Computed values

We ran r2SCAN on Pd at the Σ13 (431)[1̄11] STGB in bcc Mo (replacing the most tightly squeezed molybdenum atom, one solute atom for every 1.01 nm²) (remark: this method missed its lab check) and found that its segregation energy relative to a substitutional site in bulk Mo (negative = favorable segregation) is -0.86 eV.